Computed values

When MgGa2PbN4 (Pmm2, orthorhombic) is calculated with r²SCAN, the volume is 13.2 Å³/atom.

We ran HISS on Zr2N (R-3m, rhombohedral) and found that its lowest optical phonon at the zone centre (negative if imaginary) is 166.9 cm⁻¹.

We ran PET-OMAD-S+D3(BJ) (machine-learned potential) on Cu3TaSe3Te (R3m, rhombohedral) and found that its formation energy is -0.31 eV/atom.

When Pb2Mg2STe2Se (Amm2) is calculated with PBEsol, the formation energy is -0.69 eV/atom.

When ordered Mg1.5Hg0.5MnSe3 (P3m1, trigonal) (on the lattice of Mg3Mn2HgS6) is calculated with r2SCAN+rVV10, the calculated band gap is 0.90 eV.

When ordered InTe0.5Se0.5 (Cm, monoclinic) (+2% uniaxial strain along [010]) is calculated with HSE06+D3, the longest distance from In to its first shell of neighbours is 2.861 Å and the mean transverse strain is -1.213 %.

We ran PBEsol on CsMg2Cl5 (C2) and found that its mean electronic relative permittivity is 2.463 and its long-wavelength refractive index (mean over directions) is 1.569.

We ran r²SCAN on Pd7Sb (Fm-3m, cubic) and found that its resistivity at 300 K is 44.5 μΩ cm.

We ran SOGGA on CuLu3Sb2Te2 (P-4m2) and found that its volume is 34.3 Å³/atom.

We ran HSE06 on RbCaSbCl6 (P312) and found that its calculated band gap is 4.45 eV.

We ran rMGGAC on Na2H2SSe (Pm, monoclinic) (remark: doubtful) and found that its hole mass (harmonic mean over directions) is 0.875 m_e.

We ran r²SCAN on Ag2NaTa3O9 (P-3m1) and found that its volume is 12.4 Å³/atom.